{"formula": "YCBr", "sg": "#12", "xc": "r2SCAN+rVV10", "heat of formation [eV/atom]": -1.31}